Simulation summary

Ga vacancy near the SiO<sub>2</sub>/GaN interface, polar faces, 1.2 Å inside GaN from its N-polar (000-1) interface with SiO<sub>2</sub> (interface 2), bonded to 4 N by HSE (remark: one site in one model; a metastable level; the defect moves or rebonds away from this site; not converged with the cell's size; an unsure charge correction; this method missed its lab check; includes rebonding) -> vertical level above valence band of GaN (charge -2 to -3) 3.30 eV, relaxation energy after the vertical transition (charge -2 to -3) 1.29 eV, vertical level above valence band of GaN (charge -3 to -2) 0.97 eV, relaxation energy after the vertical transition (charge -3 to -2) 1.04 eV, mass-weighted displacement ΔQ between the charge states (-2/-3) 6.3 amu^½ Å
O vacancy close to the GaN(0001)/Al<sub>2</sub>SiO<sub>5</sub> interface, 3.7 Å deep in amorphous Al<sub>2</sub>SiO<sub>5</sub>, from the N-face GaN(000-1) interface (no. 2), at a site with bonds to 1 Al and 1 Si by HSE (remark: one site in one model; one charge is only metastable; includes a wider rearrangement of the stack; not converged with the cell's size; a lower structure may be missing; this method missed its lab check; includes rebonding) -> vertical level above valence band of GaN (charge +1 to +2) 0.12 eV, relaxation energy after the vertical transition (charge +1 to +2) 3.52 eV, mass-weighted displacement ΔQ between the charge states (+2/+1) 11.6 amu^½ Å